## overall ALD reaction Ru(CH2CHCHCH2)(CO)3(g) + 11 N2O(g) → Ru(s) + 7 CO2(g) + 3 H2(g) + 11 N2(g)
ωB97M-V with measured sublimation enthalpies results
remark: this method missed its lab check
enthalpy change of the reaction at 298 K: -34.61 eV

## the reaction Ta(N(CH3)2)5(g) + 2 SiH3N(CH3)2(g) → TaSi2(s) + 2 CH3NCH2(g) + 5 HCN(g) + 13/2 H2(g) + 5 CH4(g)
ωB97M(2) with measured sublimation enthalpies and rev-vdW-DF2's formation energy of the solid results
remark: the same calculation in ωB97M-V missed its lab check
enthalpy change of the reaction at 298 K: 6.53 eV

## overall reaction 2 Ni(CO)4(g) + 3 SiH2I2(g) → Ni2Si(s) + 2 SiHI3(g) + 8 CO(g) + 2 H2(g)
ωB97M-V with measured sublimation enthalpies and rev-vdW-DF2's formation energy of the solid results
remark: this method missed its lab check
enthalpy change of the reaction at 298 K: -0.26 eV

## reaction Ir(C2H4)2(acac)(g) + 7 HCOOH(g) → Ir(s) + 16 CO(g) + 29/2 H2(g), acac: acetylacetonate
ωB97M-V with measured sublimation enthalpies results
remark: this method missed its lab check
enthalpy change of the reaction at 298 K: 12.43 eV

## reaction MoF5(g) + 13/2 SiH2I2(g) → MoSi2(s) + 5/4 SiF4(g) + 13/4 SiI4(g) + 13/2 H2(g)
CCSD(T) with measured sublimation enthalpies and rev-vdW-DF2's formation energy of the solid results
enthalpy change of the reaction at 298 K: -9.85 eV

## the reaction Mo(CH2CHCH2)4(g) + 12 H2O(g) → Mo(s) + 12 CO(g) + 22 H2(g)
ωB97M(2) with measured sublimation enthalpies results
remark: the same calculation in ωB97M-V missed its lab check
enthalpy change of the reaction at 298 K: 13.36 eV

## reaction Pt(CH3)2(cod)(g) + 1/2 Si2Cl6(g) → PtSi(s) + CH2CHCCH(g) + 1/2 C2H4(g) + 3/2 C2H2(g) + 2 CH3(g) + 3 HCl(g), cod: 1,5-cyclooctadiene
ωB97M-V with measured sublimation enthalpies and rev-vdW-DF2's formation energy of the solid results
remark: this method missed its lab check
enthalpy change of the reaction at 298 K: 9.32 eV

## reaction Rh(acac)3(g) + 6 chd(g) → Rh(s) + 11/2 C6H6(g) + 6 CH3C(CH2)OH(g), acac: acetylacetonate, chd: 1,3-cyclohexadiene
ωB97M(2) with measured sublimation enthalpies results
remark: the same calculation in ωB97M-V missed its lab check
enthalpy change of the reaction at 298 K: -1.15 eV

## the reaction Pt(MeCp)(CH3)3(g) + H2(g) → Pt(s) + cyclo[C(CH2)CHCHCHCH](g) + 3 CH4(g)
ωB97M(2) with measured sublimation enthalpies results
remark: the same calculation in ωB97M-V missed its lab check
enthalpy change of the reaction at 298 K: -1.86 eV

## the reaction W(C6H6)2(g) + 2 SiCl4(g) + 4 H2(g) → WSi2(s) + 2 C6H6(g) + 8 HCl(g)
ωB97M-V with measured sublimation enthalpies and rev-vdW-DF2's formation energy of the solid results
remark: this method missed its lab check
enthalpy change of the reaction at 298 K: 2.28 eV

## reaction Ru(C6H6)(chd)(g) + 16 Al(CH3)2Cl(g) → RuAl2(s) + 6 AlH(CH3)2(g) + 8 Al(CH3)Cl2(g) + 2 C6H6(g) + C2H2(g) + 10 CH3(g), chd: 1,3-cyclohexadiene
ωB97M-V with measured sublimation enthalpies and rev-vdW-DF2's formation energy of the solid results
remark: this method missed its lab check
enthalpy change of the reaction at 298 K: 21.13 eV

## the reaction Ni(Me-amd)2(g) + 2/3 Si3H8(g) → NiSi2(s) + 2 HMe-amd(g) + 5/3 H2(g), HMe-amd: N,N'-dimethylacetamidine, Me-amd: N,N'-dimethylacetamidinate
ωB97M(2) with measured sublimation enthalpies and rev-vdW-DF2's formation energy of the solid results
remark: the same calculation in ωB97M-V missed its lab check
enthalpy change of the reaction at 298 K: -2.22 eV